r2SCAN+rVV10 run on GaSbOS2 (P4/nmm, no. 129) finished: D(E) averaged from about 0.2 eV below to about 0.2 eV above EF = 0.147 states/eV per atom
PBEsol run on Au4Al (C2/m, no. 12), with the lattice vectors of Zn4Al finished: D(E) averaged from about 0.2 eV below to about 0.2 eV above EF = 0.249 states/eV per atom, Drude plasma energy ħω_p averaged over directions = 7.585 eV, directionally averaged resistivity–mean free path product = 10.10 10⁻¹⁶ Ω m²
HSE06 run on Mo2Zn (P-3m1, no. 164) finished: D(E) averaged from about 0.2 eV below to about 0.2 eV above EF = 0.246 states/eV per atom, ⟨vF⟩ = 6.664 10⁵ m/s, isotropic shear modulus μ (Hill approximation) = 82.76 GPa, Hill Young's modulus EH = 220.3 GPa, elastic tensor component C11 = 373.0 GPa, elastic tensor component C12 = 171.1 GPa
PBEsol run on LaLuZrGa2 (I-4m2), at 2 GPa finished: D(E) averaged from about 0.2 eV below to about 0.2 eV above EF = 1.006 states/eV per atom
r2SCAN+rVV10 run on C15 TaCo2 (Fd-3m, no. 227) finished: D(E) averaged from about 0.2 eV below to about 0.2 eV above EF = 0.777 states/eV per atom, spin polarization ratio near the Fermi energy = 25.13 %, maximum local spin moment = 1.491 μ_B
LDA run on Ti2Au3Ag (P4mm, no. 99) finished: D(E) averaged from about 0.2 eV below to about 0.2 eV above EF = 0.769 states/eV per atom, maximum local spin moment = 0.000 μ_B
r2SCAN run on SnCu (Cmcm, no. 63) finished: D(E) averaged from about 0.2 eV below to about 0.2 eV above EF = 0.314 states/eV per atom, ⟨vF⟩ = 11.63 10⁵ m/s, Drude plasma energy ħω_p averaged over directions = 8.402 eV, directionally averaged resistivity–mean free path product = 9.011 10⁻¹⁶ Ω m², energy difference ΔE with respect to the P63/mmc phase = 83.64 meV/atom
WC run on YCo2SiP (I4mm, no. 107) finished: D(E) averaged from about 0.2 eV below to about 0.2 eV above EF = 0.575 states/eV per atom, spin polarization ratio near the Fermi energy = 26.09 %, maximum local spin moment = 0.512 μ_B
HSE06 run on 2H-Ag, sheared by +2.25% between the [11-20] and [0001] axes finished: D(E) averaged from about 0.2 eV below to about 0.2 eV above EF = 0.251 states/eV per atom, ⟨vF⟩ = 14.54 10⁵ m/s, E_strain = 0.237 meV/atom, shear stress = 0.410 GPa
r2SCAN+SOC run on Ti5Te (C2/m, no. 12), with the lattice vectors of Zr5Te finished: D(E) averaged from about 0.2 eV below to about 0.2 eV above EF = 1.351 states/eV per atom
optB88-vdW run on W2NbRu2Cu (P4mm, no. 99) finished: D(E) averaged from about 0.2 eV below to about 0.2 eV above EF = 0.959 states/eV per atom
PBEsol+SOC run on CaLaPdGa (F-43m) finished: D(E) averaged from about 0.2 eV below to about 0.2 eV above EF = 0.748 states/eV per atom
WC run on MnNi3S4 (P-43m, no. 215) finished: D(E) averaged from about 0.2 eV below to about 0.2 eV above EF = 0.502 states/eV per atom
r2SCAN+SOC run on Cu2GeTe3 (Imm2, no. 44), [001] axis strained uniaxially by -0.75% finished: D(E) averaged from about 0.2 eV below to about 0.2 eV above EF = 0.146 states/eV per atom, E_strain = 0.171 meV/atom, uniaxial stress σ (positive in tension) = -0.299 GPa
rMS-RPBEl run on CsEuS2 (P63/mmc) finished: D(E) averaged from about 0.2 eV below to about 0.2 eV above EF = 0.843 states/eV per atom, spin polarization ratio near the Fermi energy = 100 %, maximum local spin moment = 6.225 μ_B
SCAN run on Ba2CuO3 (Immm) finished: D(E) averaged from about 0.2 eV below to about 0.2 eV above EF = 0.115 states/eV per atom